First-principles data

Compound; Space group; Functional; Cell volume per atom [Å3/atom]
MnFe2Ni; P3m1; DFT (PBEsol); 10.1
Ca2LuSbO6; R-3; DFT (PBEsol); 13.0